First-principles data

At the r2SCAN+rVV10 level, the (111) face of cesium tetrachloroplatinate(II) [No. 123] (top layer Cl, then Cs2PtCl2) shows an outward displacement of the outermost Cl atoms relative to the slab centre of -0.08 Å.

According to DFT-r2SCAN, the (110) facet of sodium tetrasulfide [I-42d] (S termination above 2 S) has a filled surface-state position with respect to the VB maximum of 0.42 eV and a direction-averaged surface stress (tensile positive) of 0.0 N/m.

At the DFT-HSE06 level, the (010) facet of K$_{2}$NaTlO$_{3}$ [P2$_{1}$/c] (K termination above K and NaTlO, from the bulk band edges) shows a CBM depth below vacuum of 2.1 eV.

At the DFT-r2SCAN level, the (110) facet of B2 MgAg [Pm-3m] (MgAg termination above MgAg) shows a surface formation energy of 0.9 J/m2.

At the DFT-HSE06 level, interstitial H in DyAl3Cl12 [P3112] (remark: 4f levels left out) shows an E(+1/−1) - E$_{VBM}$ of 2.94 eV and an E$_{CBM}$ - E(+1/−1) of 2.77 eV.

At the r2SCAN with HSE06 band edges level, interstitial H in Cu2GaAlSe4 [I-42m] shows an E(+1/−1) - E$_{VBM}$ of 0.77 eV and an E$_{CBM}$ - E(+1/−1) of 0.59 eV.

At the r2SCAN+rVV10 level, a random solid solution of AgAlTeS [I-42d] shows a ΔE$_{f}$ of -0.6 eV atom⁻¹.

At the DFT-HSE06 level, the (11-20) facet of indium tellurate [P321] (In termination above 4 O, from the bulk band edges) shows a CBM depth below vacuum of 4.6 eV.